When monoclinic GdLi₃Cl₆ (space group #5) is calculated with r2SCAN+rVV10, the computed smallest direct band-gap energy Eg,dir is 4.30 eV.
When cubic CuNaTe (space group #215) is calculated with HSE06, the computed smallest direct band-gap energy Eg,dir is 1.79 eV.
When monoclinic Be₂CaF₆ (space group #5) is calculated with HSE06, the computed smallest direct band-gap energy Eg,dir is 9.84 eV, the theoretical density is 2.41 g/cc and the E_compound − E_competing phases is 45 meV per atom.
We ran HSE06 on MgS (space group P63/mmc) and found that its computed smallest direct band-gap energy Eg,dir is 4.04 eV.